Simulation summary

We ran a constant relaxation time in r2SCAN with spin-orbit coupling on NbNaTe2 (P63/mmc, #194) (temperature: 300, doping: 20) and found that its thermopower at 300 K for electron doping of 10²⁰ cm⁻³ within the constant scattering time approximation is -193 μV/K and its CRTA Seebeck coefficient α at a p-type carrier density of 10²⁰ cm⁻³ and 300 K is 163 μV/K.